Simulation summary

4H-SiC (space group P63mc), F on C's site next to a vacancy of Si, on the hexagonal site of C and the quasi-cubic site of Si, net spin 0 μB at charge -1 and 1 μB at charge -2, in a metastable form at charge -2 / DD-r2SCAN (remark: a lower electronic state was found; such barriers missed their lab check, and real ones can be far lower) / Marcus electron-capture barrier, q = -1 0.00 eV